First-principles data

Task: estimate the LAK on r2SCAN geometries result for an O atom (bonded to 2 Ga and 2 Zn; 3.56 Å from the defect) at interstitial H (charge +1; as a hydroxyl; nearest metals Ga at 2.4 Å, Zn at 2.6 Å, Ga at 2.6 Å, Zn at 3.1 Å and Ga at 3.1 Å) in amorphous ternary oxide containing gallium and zinc in a mole ratio of 5 to 1 (remark: such values missed their lab check; a learned potential made the glass; includes a lasting rearrangement of the glass; the sign means little, as η is near 1).
Answer: quadrupole coupling C_Q of ¹⁷O 3.04 MHz